Calculated properties

Crystal	Symmetry	System	Method	Remark	Result
zinc-blende GaSb	F-43m	interstitial H next to interstitial H, charge 0, C1 but nearly Cs symmetry, local vibrational mode: the highest of 4, mainly a stretch of H-H	r²SCAN	-	share of the mode's kinetic energy (on the other of the defect's two H) 0.50; share of the mode's kinetic energy (on one of the defect's two H) 0.50; angle of the motion from a ⟨100⟩ direction (for the other of the defect's two H) 24 degrees
beta-Ga2O3	C2/m	interstitial C	G₀W₀@r2SCAN + r2SCAN relaxation energies	a lower state may be missing; the host's gap may be too narrow; not converged with the cell's size; not checked against measurements	transition level above valence band (0/-1) 4.15 eV; transition level above valence band (-1/-2) 4.03 eV
a free-standing (101) film of 6 cation layers cut from tetragonal (P42/nmc) HfO2	-	indexed on a 3.6 × 3.6 × 5.2 Å cell, bare, doped with 2 Lu for Hf and 1 O vacancy per 45 Å² cell, dopants in the outermost cation layer	r2SCAN+rVV10	not checked against measurements; the doped film is only metastable	mean change on doping in the bond vectors of cation layer 1 (counted from the face near the dopants) 0.41 Å; mean change on doping in the bond vectors of cation layer 2 (counted from the face near the dopants) 0.42 Å; mean change on doping in the bond vectors of cation layer 3 (counted from the face near the dopants) 0.11 Å; mean change on doping in the bond vectors of cation layer 4 (counted from the face near the dopants) 0.04 Å; mean change on doping in the bond vectors of cation layer 5 (counted from the face near the dopants) 0.02 Å; mean change on doping in the bond vectors of cation layer 6 (counted from the face near the dopants) 0.02 Å
aqueous-phase attack of the HF2⁻ ion that cleaves the Si–N bond of SiF3-NHSiH3 (a cluster representing silicon nitride)	-	1 further explicit water, etchant at 1 M, a competing associative pathway, the lowest found being a different one	ωB97M-V/SMD//B3LYP-D4	this method missed its lab check; rough, as a constrained structure stands in for a saddle; the vibrations don't confirm a saddle; with so few waters the barrier may be far off; ωB97M-V's Si-N barriers are far below those from measured etch rates	Gibbs energy barrier at 25 °C (largest rise from the reactants or any minimum reached first) 37.0 kJ/mol